DFT results

At the PBEsol level, Ga3Ir2Sc3 (#157) shows a DOS near E_F (about ±0.4 eV) of 0.608 states/eV per atom.
According to HSE06, AlAsGa2N2 (#156) has a formation energy of -0.41 eV per atom.
According to PBEsol, a neutral Cr antisite on the Hf site (Cr_Hf) in Cr4HfZr (#216) (relative to the pure elements, supercell of 24 atoms) has an E_f of 1.59 eV.
According to PBEsol, Mo replacing Ir (Mo_Ir) in A15 IrTi3 (substituted fraction x = 1/8) has a substitution energy E_sub of 2.57 eV.